First-principles data

HSE06 predicts that Nb3ON2 (P4/mmm) (remark: doubtful: it includes the strain energy of another functional's geometry) has an energy of mixing ΔE_mix (reference states: NbO and NbN, both in space group Pm3̄m) of -109.8 meV atom⁻¹.